DFT results

formula & case & method & remark & ¹⁷O quadrupolar coupling constant C_Q [MHz] \\
\hline
low-density amorphous InGaZnO4 (5.53 g/cm³) & O atom (bonded to 5 Zn at 2.00 to 2.31 Å), melt-quench model no. 4, without defects & r2SCAN with semicore states & such values missed their lab check; a learned potential made the glass & 2.77 \\